Σ21 (4-21)[11-2] symmetric tilt grain boundary in diamond-cubic Si / r2SCAN / nearest-neighbour Si–Si distance: 2.28 angstrom